Computed values

Compound  Space group  Method  Modulus of rigidity (G) [GPa]  Elastic modulus (E) [GPa]
α-scandium oxide hydroxide  -  r2SCAN+rVV10  61  155
potassium tetrafluoroindate  Cmcm  DFT (r2SCAN)  20  51
TiNiF6  R-3  r2SCAN+U+rVV10  37  81
Nb5Ge4  Pnma  DFT (r2SCAN)  73  192
V3B4  Immm  DFT (r2SCAN)  249  583
V3Si2O8  Cmce  DFT (r2SCAN)  100  255
Sn2Ti6N  P-3m1  DFT (r2SCAN)  43  117
In2RhNd  Cmcm  DFT (PBEsol)  31  83